## amorphous InGaZnO₄ surface model (OH coverage = 6.9 nm⁻²), band of the Al-O stretch of O bonded to Al, C and Ga (mixed with the skeletal bend at O bonded to Al, C and Ga; one mode per cell) at the reacting site after the step O-AlMe(OiPr)* + H2O → O-Al(OH)(OiPr)* + CH4 (earlier: AlMe2(OiPr) monomer binds at O-H and loses Me as CH4), A_cell = 1.2 nm²
r2SCAN+rVV10 results
remark: one small patch, and a learned potential made the glass; the product may have lower forms
d_avg of the bonds involved in the stretching mode: 1.837 Å
Cartesian spring constant between the bonded atoms along the internuclear axis: 9.2 eV/Å²
share of the assigned vibration in the band: 29 %

## pristine (111) facet of Rh, ordered monolayer of the phosphonic acid C18H39O3P (R-PO(OH)2 → RPO3H* + ½ H2, R = octadecyl), molecules packed at 4.6 per nm², 2 to a cell
optB88-vdW on rev-vdW-DF2 geometries results
remark: not checked against measurements; noisy by about 0.05 eV
work function Φ of the uncoated substrate: 5.46 eV